orthorhombic Mg<sub>14</sub>FeAlO<sub>16</sub> (Pmmm, No. 47)
functional: r²SCAN+U shifted to the HSE06 gap
refractive index at 589 nm (along a): 1.79
refractive index at 589 nm (along b): 1.78
refractive index at 589 nm (along c): 1.79

Ca2YAgTe4 (P2/m)
functional: r²SCAN+rVV10 shifted to the HSE06 gap
refractive index at 589 nm (at 45° from a): 3.05
refractive index at 589 nm (along b): 3.08
refractive index at 589 nm (at 25° from c): 3.17

rhombohedral CrCl<sub>3</sub>·6H<sub>2</sub>O (R-3c, No. 167)
functional: r²SCAN+U+rVV10 shifted to the HSE06 gap
refractive index at 589 nm (across c): 1.65
refractive index at 589 nm (along c): 1.56

tetragonal Cu<sub>2</sub>ZnHfS<sub>4</sub> (I-42m, No. 121)
functional: r²SCAN shifted to the HSE06 gap
refractive index at 589 nm (across c): 2.79
refractive index at 589 nm (along c): 2.89

CaIrO3-type diiron trioxide
functional: r²SCAN+U shifted to the HSE06 gap
refractive index at 589 nm (along a): 3.01
refractive index at 589 nm (along b): 2.74
refractive index at 589 nm (along c): 2.72
experimental value: Fe2O3 (hematite, R-3c): refractive index 3.22 (single crystal, at 589 nm, in the basal plane, relative to air), refractive index 2.94 (single crystal, at 589 nm, along c, relative to air)

orthorhombic Na<sub>2</sub>RhF<sub>5</sub> (Cmcm, No. 63)
functional: r²SCAN shifted to the HSE06 gap
refractive index at 589 nm (along a): 1.78
refractive index at 589 nm (along b): 1.48
refractive index at 589 nm (along c): 1.51

TlCaSCl (R3m)
functional: r²SCAN+rVV10 shifted to the HSE06 gap
refractive index at 589 nm (across c): 2.30
refractive index at 589 nm (along c): 2.29

Ba3AsP (P21/c)
functional: r²SCAN+rVV10 shifted to the HSE06 gap
refractive index at 589 nm (nearly perpendicular to the ab plane): 3.21
refractive index at 589 nm (along b): 3.36
refractive index at 589 nm (at 4° from a): 3.87

monoclinic C<sub>8</sub>H<sub>5</sub>BrN<sub>4</sub> (P2<sub>1</sub>/c, No. 14)
functional: r²SCAN+rVV10 shifted to the HSE06 gap
refractive index at 589 nm (at 59° from c): 1.63
refractive index at 589 nm (at 29° from a): 1.94
refractive index at 589 nm (along b): 2.22

rhombohedral AgScS<sub>2</sub> (R3m, No. 160)
functional: r²SCAN shifted to the HSE06 gap
refractive index at 589 nm (across c): 2.82
refractive index at 589 nm (along c): 2.94

orthorhombic NH<sub>4</sub>CdBr<sub>3</sub> (Pnma, No. 62)
functional: r²SCAN+rVV10 shifted to the HSE06 gap
refractive index at 589 nm (along a): 1.93
refractive index at 589 nm (along b): 1.95
refractive index at 589 nm (along c): 1.91

Cs2CeU2Se6 (C2/m)
functional: r²SCAN+rVV10 shifted to the HSE06 gap
refractive index at 589 nm (at 7° from a): 2.03
refractive index at 589 nm (along b): 2.05
refractive index at 589 nm (nearly perpendicular to the ab plane): 2.24

trigonal Cd<sub>2</sub>O(OH)<sub>2</sub> (P-3m1, No. 164)
functional: r²SCAN+rVV10 shifted to the HSE06 gap
refractive index at 589 nm (across c): 2.07
refractive index at 589 nm (along c): 1.88

monoclinic C<sub>4</sub>H<sub>11</sub>GaN<sub>2</sub>S<sub>2</sub> (P2<sub>1</sub>/c, No. 14)
functional: r²SCAN+rVV10 shifted to the HSE06 gap
refractive index at 589 nm (nearly perpendicular to the ab plane): 1.85
refractive index at 589 nm (along b): 1.88
refractive index at 589 nm (at 6° from a): 1.94

tetragonal Na<sub>5</sub>At<sub>4</sub>Cl (I4/mmm, No. 139)
functional: r²SCAN+rVV10 shifted to the HSE06 gap
refractive index at 589 nm (across c): 1.99
refractive index at 589 nm (along c): 1.98

trigonal PbPa<sub>2</sub>O<sub>6</sub> (P-3m1, No. 164)
functional: r²SCAN shifted to the HSE06 gap
refractive index at 589 nm (across c): 2.31
refractive index at 589 nm (along c): 2.44